Q: What does DFT (r2SCAN) give for BaLi2Rb2F7 [#139]?
A: The Li–F nearest-neighbor distance is 1.97 Å, the Ba–F nearest-neighbor distance is 2.76 Å and the Rb–F nearest-neighbor distance is 2.85 Å.

Task: estimate the DFT (r2SCAN) result for TiV2Ru5B2 [P4/mbm].
Answer: B 2p orbital occupancy per atom 2.5 and band center ε_2p − EF of occupied B states -4.58 eV

Q: What does r2SCAN+U+rVV10 shifted to the HSE06 gap give for C6H10CoN2O8 [#15]?
A: The n∞ is 1.70, the electronic contribution to the dielectric constant is 2.89, the 589 nm refractive index is 1.74, the long-wavelength birefringence is 0.300, the birefringence at 589 nm is 0.339 and the Abbe value is 21.

Task: estimate the DFT (r2SCAN) result for MoZn [P21/m].
Answer: unscreened Drude plasma frequency ħω_p 4.36 eV, smallest principal value of unscreened ħω_p 3.77 eV, lowest-energy plasmon 18.55 eV, αs (opaque sample) 41 %, visible transmittance T_vis at a film thickness of 10 nm 16 % and width of the photon-energy range with hyperbolic dispersion 0.00 eV

Task: estimate the DFT (r2SCAN) result for AuSbAs2 [#160].
Answer: Au–As nearest-neighbor distance 2.71 Å, NN As–As separation 2.74 Å and Au–Sb nearest-neighbor distance 2.82 Å

Task: estimate the r2SCAN+rVV10 result for C14H13N2O6V [#2].
Answer: E_form -0.4 eV per atom

Task: estimate the r2SCAN+U result for Cu2V3WP6O24 [#1].
Answer: mean Bader charge on copper atoms 1.14 e, mean Bader charge on vanadium atoms 2.14 e, mean Bader charge on tungsten atoms 3.07 e, mean Bader charge on phosphorus atoms 3.90 e and mean Bader charge on oxygen atoms -1.47 e

Task: estimate the r2SCAN+rVV10 result for PuNp3K4S8 [#166].
Answer: effective density of states at the valence band edge at 300 K 4.5e+19 cm^-3, E(VB) − E(VB−1) in the spin channel of the valence-band maximum 0.09 eV and magnitude of the VBM offset between spin channels 2.34 eV